Calculated properties

DFT (r2SCAN) predicts that Li2CeP2 (P-3m1) has a net spin moment of 0.00 μ_B/atom.
r2SCANh gives NiMo17N36 (R3m) (remark: the magnetic order is undecided) a net spin moment of 0.07 μ_B/atom.
DFT (r2SCAN) gives Gd6FeBi2 (P-62m) a net spin moment of 5.12 μ_B/atom.
DFT (r2SCAN) predicts that Y5Rh2Te2 (Cmce) (remark: the magnetic order is undecided) has a net spin moment of 0.11 μ_B/atom.
r2SCAN+rVV10 predicts that TaNi3 (Pmmn) has a net spin moment of 0.00 μ_B/atom.
r2SCAN+rVV10 gives NaHoO2 (C2/c) (remark: 4f moments left out) a net spin moment of 0.00 μ_B/atom.
HSEsol gives Mg11Cd4SnTe16 (I-42m) a net spin moment of 0.00 μ_B/atom.
DFT (r2SCAN) gives NbVCo (Amm2) a net spin moment of 0.00 μ_B/atom.